With r²SCAN+rVV10, we obtain for hexagonal Al$_{5}$Ba (space group #191) a ΔE$_{f}$ of -0.16 eV/atom.

Calculations on a CuAl2-type dichromium boride(112) slab (no spin) with DFT-r2SCAN yield a specific surface energy of 3.79 J/m2.